cubic BaAuGa(1 0 0) surface in P213, #198, Au-terminated, with Ba beneath; DFT (r2SCAN); outer atoms move out from slab middle (Au): -0.62 Å
2H-WSe2, titanium substitutional on tungsten (Ti(W)); hybrid DFT (HSE06) (remark: another spin is within 0.1 eV); net spin moment (charge 0): 0 μB
rhombohedral Zn3GaAlSe6 in R3, #146, aluminum vacancy defect (Vac(Al)); r²SCAN with HSE06 band edges; transition level above valence band (-2/-3): 1.73 eV; transition level below conduction band (-2/-3): 0.85 eV
AgCuZnSnSe4 in I-4, N on Se's site, in the growth that favours it most; r²SCAN+rVV10 with HSE06 band edges; formation energy with Fermi level at valence band top (charge 0): 3.57 eV; formation energy with Fermi level at valence band top (charge -1): 3.60 eV
tetragonal Ti3P(0 0 1) surface in P42/n, #86, Ti-terminated, with Ti and TiP beneath; DFT (r2SCAN); moment within spheres of topmost atoms (Ti): 0.98 μB
hexagonal SrSnSi3O9(11-20) surface in P-6c2, #188, SiO2-terminated, with O beneath, from the bulk band edges; DFT (r2SCAN); ionization energy: 8.2 eV
triclinic La4Cu6MnS10 in P-1, #2, neutral sulfur vacancy defect (Vac(S)), Wyckoff 2i, x = 0.18, y = 0.69, z = 0.92, sulfur-rich growth; DFT (r2SCAN); defect formation energy: 2.8 eV
tetragonal AgCu2PSe4(1 0 1) surface in I-42m, #121, terminated by half a layer of Ag, with Se beneath, from the bulk band edges; hybrid DFT (HSE06); ionization energy: 5.2 eV
orthorhombic Mn5Ga2B2(0 0 1) surface in Cmce, #64, terminated by half a layer of MnGa2, with B beneath; DFT (r2SCAN); surface energy: 2.0 J/m2
Ga4AsP3 in P-43m, interstitial H, in the growth that favours it most; r²SCAN with HSE06 band edges; formation energy with Fermi level in mid gap: 2.16 eV
triclinic BaFe2(PO4)2(0 0 1) surface in P1, #1, Fe-terminated, with 3 O beneath, from the bulk band edges; r²SCAN+U; electron affinity: 2.4 eV
monoclinic Sc6SeS5(0 1 0) surface in C2/m, #12, Sc2SeS-terminated, with Sc2S2 beneath; DFT (r2SCAN); work function: 3.0 eV
monoclinic ZrO2 in P21/c, #14, hafnium–hafnium complex (Hf(Zr)–Hf(Zr)); DFT (r2SCAN); binding energy (positive if they attract) (Hf_Zr(0) + Hf_Zr(0) → Hf_Zr–Hf_Zr(0)): 0.00 eV
defect chalcopyrite ZnGa2S4, gallium vacancy defect (Vac(Ga)), 2b site (0, 0, 0.5); r²SCAN with HSE06 band edges (remark: further charges may be stable); zero phonon line (hole capture at charge 0): 1.85 eV; relaxation energy (hole capture at charge 0): 1.60 eV
monoclinic HfO2 in P21/c, interstitial H next to interstitial H; hybrid DFT (HSE06); metastable transition level above valence band (+2/+1): 5.31 eV; metastable transition level below conduction band (+2/+1): 0.38 eV; metastable transition level above valence band (+1/0): 1.60 eV; metastable transition level below conduction band (+1/0): 4.08 eV; metastable transition level above valence band (0/-1): 5.55 eV; metastable transition level below conduction band (0/-1): 0.14 eV
trigonal BaCa2Se3(10-10) surface in P-3m1, #164, terminated by Se (out of CaSe), with Ca (out of CaSe) and BaSe beneath, from the bulk band edges; r²SCAN+rVV10; ionization energy: 6.4 eV